DFT-HSE06 predicts that a complex of a Si dopant on a Hf site and a native O interstitial in baddeleyite-type hafnium dioxide (charge +1, spin 1/2, about C1 symmetry, nucleus: Hf with 8 O at 2.03 to 2.68 Å, 2.68 Å from the atom with the most spin) (remark: the isotropic part lacks core polarization) has an A_iso(¹⁷⁷Hf) of -4.91 MHz and an axial part (A∥ − A_iso)/2 of the ¹⁷⁷Hf hyperfine tensor of -0.25 MHz.